We ran HSE06 on La_Pb in B1 PbS (remark: further charges may be stable) and found that its transition level above valence band (+1/0) is 0.81 eV and its transition level below conduction band (+1/0) is 0.00 eV.
We ran DD-RSH-CAM on Al_Ti in cubic O4SiTi in F-43m (remark: further charges may be stable) and found that its transition level above valence band (0/-1) is 3.47 eV and its transition level below conduction band (0/-1) is 6.01 eV.
We ran HSE06 on Sr_i in orthorhombic Sr-Ca-Sn compound SrCaSn in Pnma (remark: further charges may be stable) and found that its transition level above valence band (+2/+1) is 0.64 eV, its transition level below conduction band (+2/+1) is 0.03 eV, its transition level above valence band (+1/0) is 0.67 eV and its transition level below conduction band (+1/0) is 0.00 eV.
When the Sb_Ge–V_Ge complex in rutile GeO2 is calculated with HSE06 (remark: the host may rearrange around Sb_Ge–v_Ge(0)), the transition level above valence band (0/-2) is 1.47 eV and the transition level below conduction band (0/-2) is 2.26 eV.
When H_i in rhombohedral CdGaPS in R3m is calculated with HSE06, the transition level above valence band (+1/-1) is 1.76 eV and the transition level below conduction band (+1/-1) is 0.37 eV.
When Ga_Ge in rhombohedral BaF6Ge in R-3m is calculated with r2SCAN with HSE06 band edges (remark: further charges may be stable), the transition level above valence band (0/-1) is 2.69 eV and the transition level below conduction band (0/-1) is 5.87 eV.
When Al_Zn in cubic magnesium zinc selenide (MgZn3Se4) in P-43m is calculated with HSE06, the transition level above valence band (+1/0) is 2.61 eV and the transition level below conduction band (+1/0) is 0.03 eV.
We ran HSE06 on Li on Cd's site in CdZnTe2 in Cm (site 2a at 0.24 0 0.74) and found that its transition level above valence band (0/-1) is 0.04 eV and its transition level below conduction band (0/-1) is 1.79 eV.
We ran r2SCAN with HSE06 band edges on V_S in orthorhombic potassium sodium sulfide (KNaS) in Pnma (remark: further charges may be stable) and found that its transition level above valence band (+2/+1) is 1.37 eV, its transition level below conduction band (+2/+1) is 2.25 eV, its transition level above valence band (+1/0) is 2.67 eV and its transition level below conduction band (+1/0) is 0.94 eV.
We ran DD-RSH-CAM on interstitial H in rhombohedral LaGaO3 in R-3c and found that its transition level above valence band (+1/-1) is 4.88 eV and its transition level below conduction band (+1/-1) is 1.62 eV.
When Mo on In's site next to Sn on In's site in bixbyite In2O3 in Ia-3 is calculated with HSE06 (remark: at or just beyond a band edge in HSE06), the transition level above valence band (+2/+1) is 2.68 eV and the transition level below conduction band (+2/+1) is -0.08 eV.
We ran r2SCAN on the Al_Zr–N_O complex in monoclinic O2Zr (remark: Al_Zr–N_O(+6) has rearranged away from the named sites; Al_Zr–N_O(+6) may not be converged; Al_Zr–N_O(+4) has rearranged away from the named sites) and found that its transition level above valence band (+6/+4) is 0.02 eV.
We ran HSE06 on the Sc_Hf–Si_Hf complex in polar orthorhombic HfO2 in Pca2_1 and found that its transition level above valence band (0/-1) is 1.19 eV, its transition level below conduction band (0/-1) is 4.90 eV, its transition level above valence band (-1/-2) is 5.02 eV, its transition level below conduction band (-1/-2) is 1.06 eV, its transition level above valence band (-2/-3) is 5.26 eV and its transition level below conduction band (-2/-3) is 0.82 eV.
We ran r2SCAN with HSE06 band edges on Mg_In in CrVO4-type InO4P in Cmcm (remark: further charges may be stable) and found that its transition level above valence band (0/-1) is 1.54 eV and its transition level below conduction band (0/-1) is 2.92 eV.
When N_O in antiperovskite IK3O is calculated with DD-RSH-CAM, the transition level above valence band (+1/0) is 2.41 eV and the transition level below conduction band (+1/0) is 1.83 eV.
We ran r2SCAN on H_i in Si-I and found that its transition level above valence band (+1/-1) is 0.56 eV.
We ran r2SCAN with HSE06 band edges on O_Cl in orthorhombic CdClS2Sb in Pnma (remark: further charges may be stable) and found that its transition level above valence band (+3/-1) is 0.53 eV and its transition level below conduction band (+3/-1) is 1.88 eV.
We ran DD-RSH-CAM on Be on B's site in La3BO3N2 in Pnma and found that its transition level above valence band (0/-1) is 1.13 eV and its transition level below conduction band (0/-1) is 1.56 eV.
When V_O in triclinic C9H8O4S in P-1 (site multiplicity 2, Wyckoff letter i, coordinates 0.24, 0.61, 0.89) is calculated with r2SCAN+rVV10 with HSE06 band edges, the transition level above valence band (0/-1) is 3.02 eV and the transition level below conduction band (0/-1) is 0.31 eV.
We ran r2SCAN with HSE06 band edges on Li_Cd in monoclinic Ag4CdS7Si2 in Cc and found that its transition level above valence band (0/-1) is 0.18 eV and its transition level below conduction band (0/-1) is 2.20 eV.
We ran HSE06 on the C_O–N_O complex in β-Ga2O3 (remark: C_O–N_O(+4) may not be converged; the host may rearrange around C_O–N_O(+4)) and found that its transition level above valence band (+4/+3) is 0.45 eV and its transition level below conduction band (+4/+3) is 3.74 eV.
We ran r2SCAN on the Ca_Al–V_Al complex in wurtzite AlN (remark: Ca_Al–v_Al(+2) can rearrange into a lower defect; the host may rearrange around Ca_Al–v_Al(+2); Ca_Al–v_Al(+1) can rearrange into a lower defect; the host may rearrange around Ca_Al–v_Al(+1); Ca_Al–v_Al can rearrange into a lower defect) and found that its transition level above valence band (+2/+1) is 0.12 eV.
When Al_Si in trigonal GeO8Si3 in P3_221 (6c site (0.23, 0.5, 0.68)) is calculated with r2SCAN with HSE06 band edges (remark: further charges may be stable), the transition level above valence band (0/-1) is 2.43 eV and the transition level below conduction band (0/-1) is 4.54 eV.
When Si_P in beta-P4Ru in P-1 (site multiplicity 2, Wyckoff letter i, coordinates 0.21, 0.7, 0.88) is calculated with r2SCAN with HSE06 band edges, the transition level above valence band (0/-1) is 0.14 eV and the transition level below conduction band (0/-1) is 1.79 eV.